{"formula": "(1 0 1) tetragonal Mg2Au3Bi surface", "sg": "P4/mmm", "case": "slab thickness = 9.5 Å", "xc": "HSE06", "calculated energy band gap [eV]": 0.00}
{"formula": "tetragonal NbTa8", "sg": "I4/mmm", "xc": "GGA-PBEsol", "density of states within about 0.4 eV of the Fermi energy [states/eV per atom]": 1.332, "isotropic shear modulus μ (Hill approximation) [GPa]": 65.44, "Young's modulus (Voigt–Reuss–Hill average) [GPa]": 177.4, "C11 [GPa]": 283.6, "C12 [GPa]": 166.8, "C13 [GPa]": 163.6}
{"formula": "tetragonal RhCo8S8", "sg": "I4/mmm", "case": "manganese substitutional on cobalt (MnCo), 1/16 substitution", "xc": "GGA-PBEsol", "density of states within about 0.4 eV of the Fermi energy [states/eV per atom]": 0.533, "spin polarization near EF [%]": -3.24, "M_tot per cell [μB]": 0.445, "largest atomic spin magnetic moment [μB]": 0.515}
{"formula": "monoclinic Sn2Si4C5Ge", "sg": "P2", "case": "neutral vacant carbon site (VC) (site 2 of 3), supercell size: 48 atoms", "xc": "r²SCAN", "average outward movement of the atoms coordinating the defect site [Å]": -0.009, "maximum host-atom displacement Δr_max [Å]": 0.399}